According to r2SCAN, monoclinic MoO₈Ta₂V in Cm (remark: doubtful: the cell and its end members may not have kept one structure) has an energy of mixing from MoV3O8 and MoTa3O8 in the Cm structure of -55.19 meV/atom.